PBE0-D3(BJ) run on gaseous [NiBr2]2 (remark: a ground state's spin is unsure) finished: energy of the quintet relative to the singlet = 2.2 kJ/mol
r2SCAN-D4//PBE0-D3(BJ) run on gaseous Cr(PF3)4 finished: energy of the quintet relative to the singlet = 37.1 kJ/mol, triplet energy relative to the singlet state = 42.8 kJ mol⁻¹
r2SCAN-D4//PBE0-D3(BJ) run on gaseous RuI4 finished: energy of the quintet relative to the singlet = 15.3 kJ/mol, triplet energy relative to the singlet state = 24.9 kJ mol⁻¹